{"compound": "D019 Co3Pt", "space_group": "P63/mmc", "system": "(0001) surface, 6.1 Å film", "method": "HSEsol", "largest spin moment on one atom [μB]": 2.237}